crystal, space group, method, atomic volume [A^3/atom]
PtIr₅Ti₂, "Pbam, no. 55", r2SCAN, 14.4
Au₅Ca₁₂N₂, "C2/m, no. 12", r2SCAN, 27.9